First-principles data

Task: estimate the DFT (r2SCAN) result for an In atom (bonded to 5 O at 2.07 to 2.24 Å) in low-density amorphous InGaZnO4 (4.75 g/cm³) (defect-free, quenched sample 1) (remark: such values missed their lab check, which had only other elements; a learned potential made the glass).
Answer: nuclear quadrupole interaction constant C_Q(¹¹⁵In) -143 MHz and quadrupole asymmetry parameter η 0.50